Simulation summary

## hexagonal NbRuSi [P6̄2m, No. 189]
rSCAN results
remark: doubtful: it includes the strain energy of another functional's geometry
formation energy: -0.68 eV per atom

## rhombohedral Ba₂Pt₂Al [R3̄m, No. 166]
PET-OMat-S (machine-learned potential) results
formation energy: -0.77 eV per atom

## monoclinic IrRh₂Co₄ [C2/m, No. 12]
DFT (r2SCAN) results
remark: doubtful: it includes the strain energy of another functional's geometry
formation energy: 0.04 eV per atom

## orthorhombic Ag₂FeSnSe₄ [Pmn2₁, No. 31]
PET-OMat-S (machine-learned potential) results
remark: not the ground state
formation energy: -0.21 eV per atom
experiment: Ag2FeSnSe4 (phase not stated): formation enthalpy = -251.8 kJ/mol (298 K, first of two phase regions, EMF of galvanic cells)